Computed values

With optB88-vdW//r2SCAN+rVV10, we obtain for the reaction O-H* + Hf(NMe2)4 → O-Hf(NMe2)3* + HNMe2 (Hf(NMe2)4 = tetrakis(dimethylamido)hafnium) at a full inhibitor layer of pyrrole (bound by pyrrole + OH* → C4H4N* + H2O; 3.3 per nm²) on a-HfO2 with an OH site density of 6.7 sites/nm² (A = 1.19 nm² per cell) (remark: not checked against measurements; one patch of a glass that a learned potential made) a ΔE_r for forming the adsorbed products from the non-interacting reactants of -0.52 eV and a ΔE_rxn (separated reactants → separated products) of -1.08 eV.
With DFT (PBEsol), we obtain for Cu-site Al impurity at the edge dislocation (b = 1/2⟨110⟩) in copper (Cu) (Fm-3m, #225) (1/2⟨110⟩(111) slip system, dislocation line along ⟨112⟩, one defect every 8.7 Å along the dislocation) (remark: the same calculation in r2SCAN missed its lab check) an E_b to the dislocation, positive if attractive of 0.13 eV.
Calculations on a Ga atom (bonded to 4 O; 2.99 Å from the defect) at interstitial H (charge -1; as a hydroxyl; nearest metals Ga at 2.3 Å, Zn at 2.6 Å, Ga at 2.7 Å, Ga at 3.0 Å and In at 3.6 Å) in amorphous InGaZnO4 of low density (5.24 g/cm³) with HSE06 on r2SCAN geometries (remark: such values missed their lab check; a learned potential made the glass; metals trap two of the electrons, and in HSE06 such forms are almost never as stable as charge +1) yield a C_Q (e²qQ/h) of ⁷¹Ga of 13.9 MHz.
With r2SCAN+rVV10//rev-vdW-DF2, we obtain for CN on NiAl(110) with mixed Al/Ni termination (in-plane cell area 0.94 nm²) (remark: not checked against measurements) an integral formation energy per adsorbate at 1.1 nm⁻² coverage, vs. CH4(g), NH3(g) and H2(g) of 2.38 eV, an integral formation energy per adsorbate at 3.2 nm⁻² coverage, vs. CH4(g), NH3(g) and H2(g) of 2.46 eV, an integral formation energy per adsorbate at 4.3 nm⁻² coverage, vs. CH4(g), NH3(g) and H2(g) of 2.44 eV, an integral formation energy per adsorbate at 6.4 nm⁻² coverage, vs. CH4(g), NH3(g) and H2(g) of 2.51 eV, an integral formation energy per adsorbate at 8.5 nm⁻² coverage, vs. CH4(g), NH3(g) and H2(g) of 2.74 eV and an integral formation energy per adsorbate at 9.6 nm⁻² coverage, vs. CH4(g), NH3(g) and H2(g) of 2.89 eV.
With rev-vdW-DF2 with HSE06 band edges, we obtain for a vanadium dopant on a Be site in wurtzite beryllium monoxide (P63mc, #186) (chemical potentials referenced to the elemental phases) (remark: not checked against measurements) a defect formation energy with E_F halfway between the VBM and CBM of 4.92 eV and a most stable charge state with the Fermi level at midgap of 1 e.
Calculations on a Zn atom (bonded to 4 O; to 5 O without the defect; 2.44 Å from the defect) at interstitial H (charge -1; as a hydroxyl; nearest metals Zn at 2.3 Å, Zn at 2.4 Å, Ga at 2.4 Å, Zn at 2.7 Å and Zn at 2.9 Å) in amorphous phase of In-Ga-Zn-O with 1:3:6 cation stoichiometry with HSE06 on r2SCAN geometries (remark: such values missed their lab check; a learned potential made the glass; metals trap two of the electrons, and in HSE06 such forms are almost never as stable as charge +1) yield a ⁶⁷Zn quadrupolar coupling constant C_Q of -21.6 MHz.
With r2SCAN ΔSCF, we obtain for the Au(Hf) defect in ordered Hf0.5Zr0.5O2 (Pc, #7) (polar orthorhombic phase, Hf and Zr in alternate (001) planes, charge -3, atom: O with 1 Au at 2.02 Å, 2 Zr at 2.05 to 2.50 Å, 1 Hf at 2.19 Å and 2 O at 2.44 to 2.48 Å, 2.0 Å from the defect) (remark: such values missed their lab check) an O 1s core-level shift relative to the same site in the perfect crystal of -0.22 eV, an O 1s core-level binding energy shift relative to the average over O sites in the perfect crystal of -0.44 eV, an initial-state contribution to the O 1s core-level shift relative to the same site in the perfect crystal of 0.05 eV and a final-state relaxation contribution to the O 1s BE shift from the perfect-lattice value at the same site of -0.27 eV.
Calculations on an isolated pair of neutral Kr and Tl atoms (lowest electronic state found, positive if the Tl end is positive) with scalar-relativistic r2SCAN yield a μ at 0.35 Å separation of -3.02 D, a μ at 0.4 Å separation of -1.62 D, a μ at 0.45 Å separation of 1.16 D, a μ at 0.5 Å separation of 0.87 D, a μ at 0.6 Å separation of -2.17 D and a μ at 0.7 Å separation of -3.74 D.